Simulation summary

compound & symmetry & case & method & remark & result \\
\hline
GeSnSe4 & - & sheet & revPBE & - & calculated minimum vertical band gap 0.468 eV \\
monoclinic InScAlN$_3$ & P2$_1$, #4 & - & PET-OMat-S+D3(BJ) (machine-learned potential) & - & VRH shear modulus G 62.55 GPa; aggregate Young's modulus Y (VRH) 165.1 GPa; Poisson's ratio (Voigt–Reuss–Hill average) 0.320; longitudinal acoustic velocity (polycrystalline average) 7.019 km s⁻¹; transverse sound velocity v$_t$ of the polycrystalline aggregate 3.615 km s⁻¹; Debye temperature derived from elastic moduli 509.6 K \\
orthorhombic Ti$_2$N$_2$O & Cmc2$_1$, #36 & - & DFT-PBE & doubtful & directionally averaged hole effective mass (harmonic mean) 2.047 m_0 \\
orthorhombic ordered Sn$_{0.25}$Si$_{0.75}$ & Fmm2, #42 & - & DFT-PBEsol & - & ΔE$_f$ 0.19 eV atom⁻¹ \\
trigonal Ti$_2$NbN$_3$ & P$\bar{3}$m1, #164 & -1.5% [0001] uniaxial strain & LDA (VWN) & - & D(E) averaged from about 0.2 eV below to about 0.2 eV above E$_F$ 0.446 states/eV per atom \\
orthorhombic Mn$_2$PdPtNi$_4$ & Pmm2, #25 & - & PET-OMat-S (machine-learned potential) & - & lowest q = 0 optical phonon frequency ν$_{opt}$ (minus sign if imaginary) 109.0 cm^-1 \\
trigonal ordered Mg$_{0.5}$Zn$_{0.5}$O & P3m1, #156 & +2.4% biaxial (0001) strain at constant perpendicular cell length & rigid-ion Morse (force field) & - & lowest q = 0 optical phonon frequency ν$_{opt}$ (minus sign if imaginary) 145.1 cm^-1 \\
TaW4N5 & R-3m & at 8 GPa & DFT-r2SCAN & - & calculated electronic band gap 0.00 eV \\
half-Heusler YPtBi & - & - & PW91 & - & lowest q = 0 optical phonon frequency ν$_{opt}$ (minus sign if imaginary) 108.3 cm^-1 \\
SnGeN2 & P21/c & - & DFT-PBE & - & crystal density 5.341 g/cc; average nearest-neighbor distance ⟨d$_{NN}$⟩ 1.940 Å; unit-cell edge length a 7.960 Å; cell parameter along the b axis 6.419 Å; unit cell dimension c 5.538 Å; β (conventional cell) 105.4 degrees \\
LuAl3 & P63/mmc & - & DFT-PBEsol & - & crystal density 5.855 g/cc; average nearest-neighbor distance ⟨d$_{NN}$⟩ 2.826 Å; unit-cell edge length a 6.049 Å; unit cell dimension c 4.581 Å; average distance from the Lu site to its 12 nearest neighbors 2.998 Å \\
orthorhombic Li$_2$BiNbO$_6$ & Amm2, #38 & - & B3LYP & - & calculated minimum vertical band gap 2.164 eV \\